DFT results

GaN, indium-magnesium pair (In<sub>Ga</sub>–Mg<sub>Ga</sub>), charge -1, Cs symmetry, local vibrational mode: the 3rd highest of 3, in a phonon gap | r²SCAN | vibration angle of the defect's Mg atom with respect to the c-axis: 2 deg